Calculated properties

compound  space group  system  method  remark  valence band maximum below the vacuum level [eV]  measured
CuPt-ordered InGaP$_{2}$(11$\bar{2}$0)  -  film 6.0 angstroms in thickness  PBEsol  -  5.30  -
In2AlSb3  I-4m2  (100) surface, 9.1 Å film  PBEsol  -  4.65  -
TaVO5  P21/m  (010) surface, 9.3 Å film  HSEsol  -  7.45  -
germanium-III(001)  -  H-capped slab of thickness 8.8 Å  PBEsol  -  5.11  -
zincblende SiGe(110)  F$\bar{4}$3m, cubic  H-capped slab of thickness 9.9 Å  HSE06@PBE  -  4.86  -
tetragonal potassium tetrafluorogallate(100)  I$\bar{4}$m2, tetragonal  film 11.2 angstroms in thickness  PBEsol  -  8.54  -
α-stannous oxide  -  two-dimensional crystal, layer count 3  LDA  -  4.34  SnO (P4/nmm): ionisation energy 4.65 eV (film, p-type, measured in air, photoelectron spectroscopy in air)
tetragonal Ga$_{4}$AlPAs$_{4}$(100)  I$\bar{4}$m2, tetragonal  film 6.0 angstroms in thickness  HSE06  -  5.54  -
LiI  Fm-3m  (110) surface, 4.2 Å film  HSE06@PBE  -  6.56  LiI (Fm-3m): ionisation energy 7.3 eV (photoemission threshold)
orthorhombic TiPtSi$_{2}$(100)  Pmn2$_{1}$, orthorhombic  film 3.6 angstroms in thickness  PBE  -  3.86  -
trigonal SrCdZnAs$_{2}$(11$\bar{2}$0)  P3m1, trigonal  film 8.6 angstroms in thickness  HSE06@PBE  -  4.29  -
rhombohedral BiSbTe$_{3}$  R3m, rhombohedral  two-dimensional crystal, layer count 2  PBE+D3(BJ)  doubtful  4.76  -